r2SCAN+rVV10 gives pentahydroborite (CaB2O(OH)6·2H2O) an elastic stiffness constant C24 of 1.8 GPa, an elastic stiffness constant C25 of 3.2 GPa, an elastic stiffness constant C26 of -4.7 GPa, an elastic stiffness constant C34 of 3.4 GPa, an elastic stiffness constant C35 of 4.7 GPa and an elastic stiffness constant C36 of -3.0 GPa.
r2SCAN predicts that the Ca-Ni-Zn compound CaNiZn (space group #62) has a nearest-neighbour Ni–Zn distance of 2.50 angstrom and a nearest-neighbour Ca–Ni distance of 2.93 angstrom.
r2SCAN+U predicts that Ca2CoPtO6 (calcium cobalt platinum oxide) (space group #2) has a maximum ρλ over the transport axes of 107 ×10⁻¹⁶ Ω m².
r2SCAN gives the Ba-Ni-Ga compound BaNi2Ga9 (space group #191) an interband ε_2 at 0.5 eV of 78, an interband ε_2 at 0.75 eV of 52, an interband ε_2 at 1 eV of 44, an interband ε_2 at 1.25 eV of 52, an interband ε_2 at 1.5 eV of 57 and an interband ε_2 at 2 eV of 32.
r2SCAN+rVV10 shifted to the HSE06 gap gives CaPbBr4 (space group P2/m) a direct absorption onset at α = 1 μm⁻¹ of 4.41 eV, a calculated onset–gap separation (E_onset − E_gap) of 0.28 eV, a direct absorption onset at α = 10 μm⁻¹ of 4.77 eV, a direct-transition absorption coefficient α(589 nm) of 0.00 per μm and an ideal solar cell efficiency for a 0.5 μm thick absorber with direct absorption only of 0.0 %.
r2SCAN predicts that Li2RhCl6 (lithium rhodium chloride) (space group #14) has a mean atomic volume of 22 Å3/atom.
r2SCAN predicts that the Ba-Pt-Sn compound BaPt4Sn4 (space group #86) has a main component V_zz of the EFG tensor at Ba of 14.3 ×10²¹ V/m², a η of the EFG at Ba of 0.00, a Ba NQCC (absolute value) of 81.5 MHz, a maximum barium nuclear quadrupole resonance (NQR) frequency of 40.7 MHz, a main component V_zz of the EFG tensor at Sn of 7.86 ×10²¹ V/m² and a η of the EFG at Sn of 0.95.
r2SCAN+rVV10 gives K5OBr2Cl (space group Immm) a Br NQCC (absolute value) of 4.46 MHz, a maximum bromine nuclear quadrupole resonance (NQR) frequency of 2.30 MHz, a main component V_zz of the EFG tensor at Cl of 1.59 ×10²¹ V/m², a η of the EFG at Cl of 0.22, a Cl NQCC (absolute value) of 3.14 MHz and a maximum chlorine nuclear quadrupole resonance (NQR) frequency of 1.58 MHz.
r2SCAN gives the Y-Sc-Sn compound Y3Sc2Sn3 (space group #193) a Fermi-level DOS including spin-orbit effects of 0.49 per eV per atom.
r2SCAN predicts that Y2ZrP3 (yttrium zirconium phosphide) (space group #139) has a CIELAB lightness L* of 65, a colour parameter a* of -2, a colour coordinate b* of -4 and a chroma in the CIE L*a*b* colour space of 4.
r2SCAN predicts that Ta4Nb5Ru (space group P4/mmm) has a CIELAB lightness L* of 80, a colour parameter a* of 3, a colour coordinate b* of 5 and a chroma in the CIE L*a*b* colour space of 6.
r2SCAN predicts that the Ca-Cu-Al compound CaCuAl (space group #57) has a real part ε_1 of the complex permittivity for 633 nm light of -11 and an imaginary part of the relative permittivity at 633 nm of 14.
r2SCAN predicts that Pd3RhTe6 (palladium rhodium telluride) (space group #146) has an interband ε_2 at 3 eV of 10 and an interband ε_2 at 5 eV of 4.3.
r2SCAN gives CdTa(BF4)F6 (space group #14) a Bader volume averaged over Cd sites of 13.2 Å3, a Bader volume averaged over Ta sites of 8.7 Å3, a Bader volume averaged over B sites of 1.0 Å3 and a Bader volume averaged over F sites of 14.3 Å3.
r2SCAN predicts that the V-Zn-Sn compound VZnSn4 (space group #124) has a ⟨q_Bader⟩(V) of 0.56 e, a ⟨q_Bader⟩(Zn) of 0.05 e and a ⟨q_Bader⟩(Sn) of -0.15 e.
r2SCAN gives Rb2Co2PtS4 (rubidium cobalt platinum sulfide) (space group #69) a Néel temperature T_N of 22 K, a T_MFA of 96 K, a Curie–Weiss temperature of -53 K, a magnon bandwidth of 61 meV and a maximum magnon velocity v_max of 23 km s⁻¹.
r2SCAN predicts that Mn (space group #63) has a per-atom electron population of the occupied Mn(3d) states of 5.6 and an occupied Mn 3d band centre relative to E_F of -3.43 eV.
r2SCAN+rVV10 gives the Th-Bi compound Th3Bi4 (space group #220) an energy above hull (E_hull) of 0.0 meV atom⁻¹, a cohesive energy (E_coh) of 4.99 eV per atom, a theoretical density of 11.45 g/cm^3 and a formation energy per atom including spin-orbit coupling of -0.803 eV per atom.
r2SCAN predicts that CoIrZn (space group I4mm) has an absolute value of the spin moment μ_S at the Co site (SOC included) of 1.93 μ_B, an absolute value of the spin moment μ_S at the Ir site (SOC included) of 0.56 μ_B and a total spin magnetic moment with spin-orbit coupling of 2.36 μB per formula unit.
r2SCAN gives the Mg-Pt-Sn compound Mg2Pt9Sn (space group #123) an absorptive part ε_2 of the interband dielectric function averaged from 800 to 2500 nm of 37.
r2SCAN+SOC gives Fr2LiAcCl6 (francium lithium actinium chloride) (space group #225) a VB spin splitting of 0.00 meV, an α (VB spin splitting) of 0.00 eV Å, a conduction-band spin splitting of 0.00 meV and a conduction-band spin-splitting constant α of 0.00 eV Å.
r2SCAN+U predicts that o-DyMnO3 has an energy separation between the spin-up and spin-down valence band maxima of 1.71 eV and an opposite-spin conduction band edge above the CBM of 1.90 eV.
r2SCAN gives the Ti-Co-Bi compound Ti6CoBi2 (space group #189) a Fermi-level DOS including spin-orbit effects of 0.54 per eV per atom.
r2SCAN+rVV10 predicts that YCuSnTe2Se (space group #63) has a ⟨q_Bader⟩(Y) of 1.84 e, a ⟨q_Bader⟩(Cu) of 0.19 e, a ⟨q_Bader⟩(Sn) of 0.90 e, a ⟨q_Bader⟩(Te) of -0.92 e and a ⟨q_Bader⟩(Se) of -1.09 e.